Simulation summary

Ba$_{2}$ZrPbO$_{6}$ (P4/mmm, #123) (superlattice, 1/1 stacking) was studied in MACE-MPA-0 (machine-learned potential), where its volume per atom equals 15.9 Å3/atom.
LaAgO$_{2}$ (R$\bar{3}$m, #166) was studied in r2SCAN, where its volume per atom equals 19.4 Å3/atom.
TaVNb$_{2}$N$_{4}$ (Pmm2, #25) (superlattice, 2/2 stacking) was studied in PET-OMat-S (machine-learned potential), where its volume per atom equals 10.5 Å3/atom.
Within MACE-MPA-0 (machine-learned potential), La$_{2}$Br$_{3}$Cl$_{3}$ (P$\bar{3}$, #147) (superlattice, 2/2 stacking) is found to have a volume per atom of 29.8 Å3/atom.
Within PET-MAD-S 1.6 (machine-learned potential), Ta2Mo2CN (P2/m) is found to have a volume per atom of 12.9 Å3/atom.
CaLa (P4/mmm, #123) (superlattice, 3/3 stacking) was studied in PBE+D3, where its volume per atom equals 37.8 Å3/atom.
Within PBE, LaNiC$_{2}$ (Amm2, #38) is found to have a volume per atom of 14.0 Å3/atom.
Within LDA, TaNbCN (Pmm2, #25) (superlattice, 1/1 stacking) is found to have a volume per atom of 10.9 Å3/atom.